With r2SCAN meta-GGA, we obtain for NbPd2 in Immm a volume of 15.6 Å³ per atom.

Calculations on NiZn2In in P63/mmc with r2SCAN meta-GGA yield a volume of 15.5 Å³ per atom.

With DFT (PBEsol), we obtain for Sn2SiGe5C2 in Cm (+1% biaxial strain in the (001) plane) a volume of 19.7 Å³ per atom.

Calculations on orthorhombic Ni3Fe8Mn in Pmmm with SevenNet-0 (machine-learned potential) yield a volume of 11.6 Å³ per atom.